Crystal, Space group, Method, Result
CeRh2Sn, Amm2, DFT (r2SCAN), cerium 5d occupation number per atom 2.3; normalized first moment of the occupied Ce 5d projected density of states about EF -3.39 eV; cerium 4f occupation number per atom 1.1; normalized first moment of the occupied Ce 4f projected density of states about EF -1.61 eV; rhodium 4d occupation number per atom 8.3; normalized first moment of the occupied Rh 4d projected density of states about EF -2.96 eV
Li3Y3PuSe8, R-3m, r2SCAN+rVV10, "yttrium 4d occupation number per atom 1.8; plutonium 6d occupation number per atom 2.5; plutonium 5f occupation number per atom 5.1; plutonium 5f band centre (filled states only, valence band top at zero) -1.19 eV; selenium 4p occupation number per atom 4.7; selenium 4p band centre (filled states only, valence band top at zero) -1.87 eV"
V4W2Ga3C3, C2/c, DFT (r2SCAN), vanadium 3d occupation number per atom 3.9; normalized first moment of the occupied V 3d projected density of states about EF -2.78 eV; tungsten 5d occupation number per atom 4.9; normalized first moment of the occupied W 5d projected density of states about EF -3.97 eV; gallium 4s occupation number per atom 1.1; normalized first moment of the occupied Ga 4s projected density of states about EF -7.00 eV
LaRh2In2, P4/nmm, DFT (r2SCAN), lanthanum 5d occupation number per atom 1.9; normalized first moment of the occupied La 5d projected density of states about EF -2.44 eV; lanthanum 4f occupation number per atom 0.2; normalized first moment of the occupied La 4f projected density of states about EF -1.62 eV; rhodium 4d occupation number per atom 8.5; normalized first moment of the occupied Rh 4d projected density of states about EF -2.14 eV
Pd2SnTe, P2_1/c, DFT (r2SCAN), palladium 4d occupation number per atom 9.3; normalized first moment of the occupied Pd 4d projected density of states about EF -3.46 eV; tin 5s occupation number per atom 1.5; normalized first moment of the occupied Sn 5s projected density of states about EF -7.72 eV; tin 5p occupation number per atom 2.5; normalized first moment of the occupied Sn 5p projected density of states about EF -3.59 eV
Sr2Pd3Ga9, C2/c, DFT (r2SCAN), palladium 4d occupation number per atom 9.2; normalized first moment of the occupied Pd 4d projected density of states about EF -3.82 eV; gallium 4s occupation number per atom 1.2; normalized first moment of the occupied Ga 4s projected density of states about EF -6.28 eV; gallium 4p occupation number per atom 2.1; normalized first moment of the occupied Ga 4p projected density of states about EF -3.46 eV
SmCoSi2, Cmcm, DFT (r2SCAN), samarium 5d occupation number per atom 2.4; normalized first moment of the occupied Sm 5d projected density of states about EF -2.77 eV; cobalt 3d occupation number per atom 8.1; normalized first moment of the occupied Co 3d projected density of states about EF -1.64 eV; silicon 3p occupation number per atom 2.8; normalized first moment of the occupied Si 3p projected density of states about EF -3.37 eV
Zr4MoRu3, P4/mmm, DFT (r2SCAN), zirconium 4d occupation number per atom 2.9; normalized first moment of the occupied Zr 4d projected density of states about EF -2.39 eV; molybdenum 4d occupation number per atom 5.4; normalized first moment of the occupied Mo 4d projected density of states about EF -1.52 eV; ruthenium 4d occupation number per atom 7.4; normalized first moment of the occupied Ru 4d projected density of states about EF -2.49 eV
RbAuNpSe3, Cmcm, r2SCAN+rVV10, "rubidium 4p occupation number per atom 6.0; rubidium 4p band centre (filled states only, valence band top at zero) -10.77 eV; gold 5d occupation number per atom 9.6; gold 5d band centre (filled states only, valence band top at zero) -3.73 eV; neptunium 6d occupation number per atom 2.4; neptunium 5f occupation number per atom 4.0"
Y2ScIr4Ga3, P-4m2, DFT (r2SCAN), yttrium 4d occupation number per atom 1.8; normalized first moment of the occupied Y 4d projected density of states about EF -2.77 eV; scandium 3d occupation number per atom 1.8; normalized first moment of the occupied Sc 3d projected density of states about EF -2.48 eV; iridium 5d occupation number per atom 8.1; normalized first moment of the occupied Ir 5d projected density of states about EF -2.58 eV
CaSnF4, P4/mmm, DFT (r2SCAN), "tin 5s occupation number per atom 1.9; tin 5s band centre (filled states only, valence band top at zero) -3.36 eV; tin 5p occupation number per atom 0.7; tin 5p band centre (filled states only, valence band top at zero) -4.82 eV; fluorine 2p occupation number per atom 5.7; fluorine 2p band centre (filled states only, valence band top at zero) -4.05 eV"
Ni5SbAs, P4/mmm, DFT (r2SCAN), nickel 3d occupation number per atom 8.9; normalized first moment of the occupied Ni 3d projected density of states about EF -2.11 eV; antimony 5s occupation number per atom 1.6; normalized first moment of the occupied Sb 5s projected density of states about EF -11.24 eV; antimony 5p occupation number per atom 3.7; normalized first moment of the occupied Sb 5p projected density of states about EF -5.35 eV